When migration of the palladium interstitial in Ti [P6<sub>3</sub>/mmc] is calculated with RPBE on r2SCAN geometries (remark: the same calculation in r2SCAN missed its lab check; a lower path may be missing), the maximum saddle-point energy along the path, referenced to the guest atom on a substitutional site is 2.49 eV.